Calculated properties

## non-crystalline In–Ga–Zn oxide with [In]:[Ga]:[Zn] = 1:1:2, Zn atom (bonded to 4 O; 3.88 Å from the defect) at an O vacancy holding one H (charge -1; as H on metal; the missing O was bonded to 1 Ga and 2 Zn; nearest metals Zn at 1.6 Å, Zn at 1.9 Å, Ga at 2.0 Å, Zn at 2.9 Å and Ga at 3.3 Å)
LAK on r2SCAN geometries results
remark: such values missed their lab check; a learned potential made the glass; it may ionize in a larger cell; metals trap two of the electrons, and in HSE06 such forms are almost never as stable as charge +1
zinc-67 quadrupolar coupling C_Q: -13.2 MHz

## a-InGaZnO4 at a low density of 5.24 g/cm³, Zn atom (neighbours O at 1.91, 1.98, 2.01 and 2.09 Å; nearest metal Zn at 3.11 Å; 2.3 Å from the defect) at an O vacancy (charge +2; the missing O was bonded to 2 In and 1 Zn; nearest metals In at 2.0 Å, In at 2.1 Å, Zn at 2.3 Å, Ga at 3.1 Å and Zn at 3.2 Å)
DFT-r2SCAN results
remark: such values missed their lab check; a learned potential made the glass; includes a lasting rearrangement of the glass
zinc-67 quadrupolar coupling C_Q: 19.6 MHz
ηQ: 0.59

## amorphous In-Zn-O with In:Zn = 1:3, Zn atom (bonded to 4 O at 1.90 to 2.12 Å), defect-free, melt-quenched sample 4
HSE06 on r2SCAN geometries results
remark: such values missed their lab check; a learned potential made the glass
zinc-67 quadrupolar coupling C_Q: 24.7 MHz

## amorphous In-Ga-Zn oxide (In:Ga:Zn = 1:1:4), Zn atom (bonded to 4 O; 3.57 Å from the defect) at an O vacancy holding one H (charge -1; as H on metal; the missing O was bonded to 1 In, 1 Ga and 1 Zn; nearest metals Ga at 2.0 Å, In at 2.1 Å, Zn at 2.4 Å, In at 3.2 Å and Zn at 3.5 Å)
HSE06 on r2SCAN geometries results
remark: such values missed their lab check; a learned potential made the glass; it may ionize in a larger cell; metals trap two of the electrons, and in HSE06 such forms are almost never as stable as charge +1
zinc-67 quadrupolar coupling C_Q: -9.6 MHz

## non-crystalline In–Ga–Zn oxide with [In]:[Ga]:[Zn] = 3:1:1, Zn atom (bonded to 4 O; 2.29 Å from the defect) at interstitial H (charge -1; as H on metal; nearest metals Zn at 1.7 Å, In at 1.9 Å, Zn at 2.3 Å, In at 2.7 Å and In at 3.3 Å)
DFT-r2SCAN results
remark: such values missed their lab check; a learned potential made the glass; usually not the lowest form at this charge; includes a lasting rearrangement of the glass
zinc-67 quadrupolar coupling C_Q: 30.8 MHz
ηQ: 0.63

## non-crystalline In–Ga–Zn oxide with [In]:[Ga]:[Zn] = 2:1:1, Zn atom (bonded to 4 O; 3.40 Å from the defect) at interstitial H (charge -1; as a hydroxyl; nearest metals In at 2.6 Å, In at 2.6 Å, Ga at 2.6 Å, In at 3.0 Å and In at 3.1 Å)
HSE06 on r2SCAN geometries results
remark: such values missed their lab check; a learned potential made the glass; it may ionize in a larger cell; metals trap two of the electrons, and in HSE06 such forms are almost never as stable as charge +1; includes a lasting rearrangement of the glass
zinc-67 quadrupolar coupling C_Q: 18.5 MHz

## amorphous Ga-Zn-O with Ga:Zn = 2:1, Zn atom (bonded to 4 O at 1.88 to 2.20 Å), defect-free, melt-quenched sample 2
DFT-r2SCAN results
remark: such values missed their lab check; a learned potential made the glass
zinc-67 quadrupolar coupling C_Q: 25.4 MHz
ηQ: 0.20

## amorphous Ga-Zn-O with Ga:Zn = 1:5, Zn atom (bonded to 3 O; to 4 O without the defect; 2.64 Å from the defect) at an O vacancy (charge +2; the missing O was bonded to 1 Ga and 2 Zn; nearest metals Zn at 2.3 Å, Zn at 2.6 Å, Zn at 2.7 Å, Zn at 2.7 Å and Ga at 3.1 Å)
LAK on r2SCAN geometries results
remark: such values missed their lab check; a learned potential made the glass; includes a lasting rearrangement of the glass
zinc-67 quadrupolar coupling C_Q: 54.4 MHz

## non-crystalline In–Ga–Zn oxide with [In]:[Ga]:[Zn] = 1:3:6, Zn atom (bonded to 3 O and 1 H; to 4 O without the defect; 1.78 Å from the defect) at an O vacancy holding two H (charge +2; as one H on metal and a hydroxyl; the missing O was bonded to 1 Ga and 3 Zn; nearest metals Ga at 1.7 Å, Zn at 2.0 Å, Zn at 2.1 Å, Zn at 2.4 Å and Ga at 3.3 Å)
LAK on r2SCAN geometries results
remark: such values missed their lab check; a learned potential made the glass; includes a lasting rearrangement of the glass; the sign means little, as η is near 1
zinc-67 quadrupolar coupling C_Q: 28.9 MHz

## non-crystalline In–Ga–Zn oxide with [In]:[Ga]:[Zn] = 4:2:3, Zn atom (neighbours O at 1.85, 1.90 and 2.04 Å; nearest metal Ga at 3.15 Å; 1.81 Å from the defect) at an O vacancy (charge +2; the missing O was bonded to 2 In, 1 Ga and 1 Zn; nearest metals Zn at 1.8 Å, Ga at 2.5 Å, In at 2.6 Å, In at 2.7 Å and Zn at 3.5 Å)
DFT-r2SCAN results
remark: such values missed their lab check; a learned potential made the glass; the structure isn't a minimum in HSE06
zinc-67 quadrupolar coupling C_Q: 48.7 MHz
ηQ: 0.77

## amorphous In-Ga-Zn oxide (In:Ga:Zn = 3:1:2), Zn atom (bonded to 4 O; 3.92 Å from the defect) at an O vacancy holding one H (charge +1; as H on metal; the missing O was bonded to 3 In and 1 Zn; nearest metals Zn at 1.7 Å, In at 2.2 Å, In at 2.5 Å, In at 2.6 Å and In at 3.4 Å)
DFT-r2SCAN results
remark: such values missed their lab check; a learned potential made the glass; includes a lasting rearrangement of the glass
zinc-67 quadrupolar coupling C_Q: -14.3 MHz
ηQ: 0.81

## non-crystalline In–Ga–Zn oxide with [In]:[Ga]:[Zn] = 5:1:3, Zn atom (bonded to 4 O at 1.93 to 2.08 Å), defect-free, melt-quenched sample 3
LAK on r2SCAN geometries results
remark: such values missed their lab check; a learned potential made the glass
zinc-67 quadrupolar coupling C_Q: 23.7 MHz